Calculated properties

DFT-r2SCAN gives fcc Fe₂₃B₆ a formation energy per atom of -0.12 eV per atom.
r²SCAN+rVV10 predicts that Sr₂PdCu (P2₁/m) has a volume of 27.2 Å3/atom.
r²SCAN+U+rVV10 predicts that CuCrO4 (Cmcm) has a formation energy per atom of -1.34 eV per atom.
r²SCAN+rVV10 predicts that Sc₂SeS₂ (Fddd) has a formation energy per atom of -2.13 eV per atom.
r²SCAN+rVV10 predicts that GdSiB (P6̄m2) has a crystal elongation from the Wulff construction of 1, a Wulff shape flatness of 1.005, a weighted surface energy of the Wulff shape of 1.77 J/m², an energy of formation of a 5 nm nanocrystal of -0.496 eV per atom and an ECS sphericity of 0.94.
derived from a search for surface states (r²SCAN) predicts that 4H-carborundum (P6₃mc) (remark: may differ on a face or cut of like energy) has a semi-local surface gap normalised to the bulk value, Eg,surf/Eg,bulk of 48 %.
r²SCAN+rVV10 gives Zn₃WO₆ (R3) a magnetic moment per atom of 0.00 Bohr magnetons per atom.
DFT-r2SCAN gives the spinel CdSc₂Se₄ (100) surface an E_surf of 0.57 J/m².